Calculated properties

clean Ir(111), band of the wag of CH2 bonded to C and Ir (mixed with the rock of CH3 bonded to C; one mode per cell) at the reacting site before the step Et* + H* → C2H6 (earlier: C2H6 dissociates at a bond to H), slab model with a cell area of 1.0 nm² / r2SCAN+rVV10 (remark: not checked against measurements) / integrated IR absorption intensity per cell, polarised along the surface normal: 7.2 km/mol
hydroxylated (101) face of α-cristobalite SiO₂ with 4.9 OH nm⁻² present as single silanols, band of the Hf-N stretch of NH2 bonded to Hf (mixed with the rock of NH2 bonded to Hf; one mode per cell) at the reacting site after the step O-HfI3* + NH3 → O-HfI2(NH2)* + HI (earlier: HfI4 binds at O-H and loses I as HI), slab model with a cell area of 1.6 nm² / rev-vdW-DF2 (remark: not checked against measurements; the product may have lower forms) / integrated IR absorption intensity per cell, polarised along the surface normal: 0.1 km/mol
amorphous InGaZnO₄ surface with 6.9 OH groups per nm², band of the O-H stretch of OH bonded to Ga (one mode per cell) at the reacting site after the step O-SiH2(NHtBu)* + H2O → O-SiH2(OH)* + tBuNH2 (earlier: SiH2(NHtBu)2 binds at O-H and loses NHtBu as tBuNH2), slab model with a cell area of 1.2 nm² / DFT-PBEsol (remark: not checked against measurements; one small patch, and a learned potential made the glass; the product may have lower forms; rough, from few k-points) / integrated IR absorption intensity per cell, summed over both in-plane polarisations: 53 km/mol
Si(100)-(2×1), with one OH and one H on each dimer, and every OH on the same side of the row, band of the bend of OH bonded to Si (mixed with the Si-O stretch of OH bonded to Si; 2 modes per cell) at the reacting site before the step O-H* + Hf(NEtMe)4 → O-Hf(NEtMe)3* + HNEtMe, 1.2 nm² cell / DFT-PBEsol (remark: not checked against measurements) / integrated IR absorption intensity per cell, polarised along the surface normal: 26 km/mol
β-Si3N4(0001) with 6.0 NH2 and 6.0 NH per nm², band of the rock of NH2 bonded to Si (one mode per cell) at the reacting site after the step N-H* + HfCl4 → N-HfCl3* + HCl, 1.5 nm² cell / rev-vdW-DF2 (remark: not checked against measurements; the product may have lower forms; less sure, as it couples to atoms that were held) / integrated IR absorption intensity per cell, polarised along the surface normal: 0.8 km/mol
clean Mo(110), band of the rock of CH3 bonded to N (the highest in wavenumber of 4 such; one mode per cell) at the reacting site after the step SiMe3(NMe2) → SiMe3* + NMe2*, slab model with a cell area of 1.1 nm² / r2SCAN+rVV10 (remark: not checked against measurements; the product may have lower forms) / integrated IR absorption intensity per cell, polarised along the surface normal: 3.8 km/mol
Ge(100)-(2×1), with one H on each dimer atom, band of the antisymmetric C-H stretch of CH3 bonded to N (the higher in wavenumber of 2 such; 3 modes per cell) at the reacting site after the step Ge-H* + Hf(NMe2)4 → Ge-Hf(NMe2)3* + HNMe2, 1.3 nm² cell / r2SCAN+rVV10 (remark: not checked against measurements; the product may have lower forms) / integrated IR absorption intensity per cell, polarised along the surface normal: 5.1 km/mol
clean Ru(0001), band of the antisymmetric N-C stretch of CH3 bonded to N (mixed with the rock of CH3 bonded to N; the 3rd highest in wavenumber of 3 such; 2 modes per cell) at the reacting site after the step Ti(NMe2)4 → Ti(NMe2)3* + NMe2*, slab model with a cell area of 1.0 nm² / rev-vdW-DF2 (remark: not checked against measurements; the product may have lower forms) / integrated IR absorption intensity per cell, polarised along the surface normal: 0.2 km/mol
bare Rh(111), band of the up-and-down vibration of H bonded to three Rh (2 modes per cell) at the reacting site after the step H2 → H* + H* (H2 dissociates at a bond to H), 1.0 nm² cell / DFT-PBEsol (remark: not checked against measurements; the product may have lower forms) / integrated IR absorption intensity per cell, polarised along the surface normal: 0.1 km/mol
hydroxylated monoclinic HfO2(-111), with 2.3 terminal OH and 2.3 bridging OH per nm², band of the Hf-O stretch of OH bonded to Hf (one mode per cell) at the reacting site after the step (O)2HfCl2* + H2O → (O)2HfCl(OH)* + HCl (earlier: HfCl4 binds at O-H and loses Cl as HCl, then the grafted group loses Cl as HCl to another O-H), 1.3 nm² cell / rev-vdW-DF2 (remark: not checked against measurements; the product may have lower forms) / integrated IR absorption intensity per cell, polarised along the surface normal: 1.4 km/mol
hydroxyl-covered (0001) face of alpha-Al₂O₃ with 15.3 bridged OH groups/nm², band of the O-H stretch of hydrogen-bonded OH bonded to two Al (the highest in wavenumber of 4 such; one mode per cell) at the reacting site after the step O-H* + (O)2HfCl2* → (O)3HfCl* + HCl (earlier: HfCl4 binds at O-H and loses Cl as HCl, then the grafted group loses Cl as HCl to another O-H), slab model with a cell area of 1.4 nm² / r2SCAN+rVV10 (remark: not checked against measurements; the product may have lower forms) / integrated IR absorption intensity per cell, polarised along the surface normal: 2.6 km/mol
4H-SiC(0001) with one Si–OH bond at every outermost Si atom, band of the Si-O stretch of OH bonded to Mo and Si (2 modes per cell) at the reacting site after the step O-H* + MoO2Cl2 → O-MoO2Cl* + HCl, slab model with a cell area of 1.0 nm² / r2SCAN+rVV10 (remark: not checked against measurements; an idealized termination; the product may have lower forms) / integrated IR absorption intensity per cell, polarised along the surface normal: 20 km/mol
bare MgO(100), band of the symmetric N-C stretch of CH3 bonded to N (one mode per cell) at the reacting site after the step SiMe3(NMe2) → SiMe3* + NMe2*, 1.4 nm² cell / r2SCAN+rVV10 (remark: not checked against measurements; the product may have lower forms) / integrated IR absorption intensity per cell, polarised along the surface normal: 7.6 km/mol